Computed values

Task: estimate the DFT-PBE result for CaPbHfTiO6 in I-4 (-2% biaxial strain in the (110) plane).
Answer: energy relative to the unstrained structure 12.24 meV per atom and avg. in-plane stress (+ = tension) -7.699 GPa

Task: estimate the DFT-PBE result for cubic CsPbBr3 (+1% biaxial strain in the (111) plane).
Answer: energy relative to the unstrained structure 0.517 meV per atom and avg. in-plane stress (+ = tension) 0.197 GPa